Simulation summary

* tetragonal polymorph of ZrO₂ (P42/nmc) with 6.25% of its cation sites taken by Sr and 6.25% by W, 0 GPa, Zr₂₈Sr₂W₂O₆₄ quasirandom supercell, single configuration: r2SCAN+rVV10 Z*(Sr), mean 2.59 e, Z*(Zr), mean 5.45 e, Z*(W), mean 6.48 e, Z*(O), mean -2.67 e
* NbC (niobium carbide) (space group Fm3̄m), F bound to the C vacancy, F with 6 Nb and 12 C neighbors: r2SCAN (remark: rough, from a coarse k-mesh) relaxation volume ΔV_rel 4.8 Å3
* gaseous IrS, name: iridium monosulfide: G0W0@ωB97X-D3(BJ)//ωB97X-D3(BJ) (remark: not checked against measurements) ionisation energy of occupied level 1, counted from the highest, degenerate levels grouped 8.5 eV, ionisation energy of occupied level 2, counted from the highest, degenerate levels grouped 9.0 eV, ionisation energy of occupied level 3, counted from the highest, degenerate levels grouped 9.2 eV, ionisation energy of occupied level 4, counted from the highest, degenerate levels grouped 9.5 eV, ionisation energy of occupied level 5, counted from the highest, degenerate levels grouped 10.2 eV, ionisation energy of occupied level 6, counted from the highest, degenerate levels grouped 10.6 eV
* amorphous InGaZnO_x (In/Ga/Zn molar ratio 1/4/1), O atom (bonded to 3 Ga; 3.74 Å from the defect) at interstitial H (charge +1; as a hydroxyl; nearest metals Ga at 2.4 Å, Ga at 2.4 Å, Ga at 2.8 Å, Zn at 3.0 Å and Ga at 3.1 Å): r2SCAN (remark: not checked against measurements; a learned potential made the glass; without the cell's charged background, about 0.2 eV higher per unit of positive charge; with the core hole its sign may differ) O 1s BE shift (initial state only) vs. mean O BE of the defect-free film 0.64 eV, initial-state O 1s core-level shift (CLS) from the same atom's binding energy in the pristine structure 0.25 eV
* α-cristobalite SiO₂(101) surface with 4.9 single silanol groups/nm², reaction Al-O-H* + SiH(NMe2)3 → Al-O-SiH(NMe2)2* + HNMe2 (next cycle's ligand exchange; following O-H* + AlMe3 → O-AlMe2* + CH4 and then O-AlMe2* + H2O → O-AlMe(OH)* + CH4 and then O-AlMe(OH)* + H2O → O-Al(OH)2* + CH4; the grafted Al is bonded to one O and one OH of the surface), lateral cell size 1.63 nm²: r2SCAN+rVV10 (remark: the starting surface has a lower form) computed pre-reaction bandgap of the thin slab with surface states included 6.17 eV, computed thin-slab band gap with surface states for the product surface after any gaseous product has desorbed 3.75 eV
* amorphous gallium zinc oxide with an atomic Ga:Zn ratio of 1:1, O atom (bonded to 1 Ga and 2 Zn; 2.83 Å from the defect) at an O vacancy (charge 0; the missing O was bonded to 1 Ga and 3 Zn; nearest metals Zn at 1.6 Å, Zn at 1.6 Å, Zn at 1.9 Å, Ga at 2.2 Å and Ga at 3.2 Å): r2SCAN (remark: not checked against measurements; a learned potential made the glass; with the core hole its sign may differ) O 1s BE shift (initial state only) vs. mean O BE of the defect-free film 0.37 eV, initial-state O 1s core-level shift (CLS) from the same atom's binding energy in the pristine structure 0.23 eV
* corundum (alumina), calcium–calcium complex (Ca_Al–Ca_Al), charge -1, spin 1/2, about C1 symmetry, nucleus: O with 3 Al at 1.85 to 1.96 Å and 1 Ca at 2.40 Å, 2.2 Å from the atom with the most spin: DD-PBE0 on HSE06 geometries isotropic ¹⁷O hyperfine constant A_iso -66.5 MHz, electron–nuclear dipolar coupling constant T for ¹⁷O (A∥ = A_iso + 2T) -70.5 MHz, electric quadrupole interaction constant eQV_zz/h of O-17 -6.70 MHz, Voronoi spin population of the atom 0.424 electrons
* GaNi(110) (space group Pm3̄m), bulk cleaved between layers separated by 2.03 Å, 16.3 Å slab with Ni and Ga in each outermost layer, after relaxation in the 1×1 cell, Ni lying 2.23 Å inward of the outermost atom: r2SCAN outward displacement from the ideal bulk position -0.05 Å, lateral displacement relative to the bulk-terminated position 0.00 Å, Bader effective charge Q -0.33 e, nearest Ni–Ga separation 2.465 Å